Calculated properties

crystal; symmetry; theory; remark; energy of mixing from MnO2 and MnS2 in the Pnma structure [meV/atom]
Mn2S3O; Pmn21; DFT (PBEsol); "not the ground state; doubtful: the cell and its end members may not have kept one structure"; 89.73